crystal	theory	remark	thermochemical threshold energy at 0 K [eV]
loss of Cl⁻ from MoO₂Cl on gas-phase electron attachment to leave neutral MoO₂	CCSD(T)//ωB97X-D3(BJ)	not checked against measurements; some of this molecule's thresholds have a large triples correction	1.08
ion-pair production in the gas phase (e + AlH(NCO) → AlH⁺ + NCO⁻ + e)	ωB97M-V//ωB97X-D3(BJ)	not checked against measurements	8.36